cubic Ta-Co-In compound TaCo2In (space group Fm-3m, No. 225) by PET-OMat-S (machine-learned potential) => formation energy from the elements -0.11 eV atom⁻¹
tetragonal tantalum aluminum silicide Ta5AlSi2 (space group I4/mcm, No. 140) by DFT-HSE06 => formation energy from the elements -0.66 eV atom⁻¹
L12 Al3Zr (space group Pm-3m, No. 221), neutral Zr-on-Al antisite (ZrAl), 32-atom cell, Al-rich by DFT-PBEsol => E_f 2.41 eV
monoclinic Cr-Ru compound CrRu2(100) surface (space group C2/m, No. 12), 4.6 Å film by r2SCAN+rVV10 => theoretical VBM–CBM gap 0.00 eV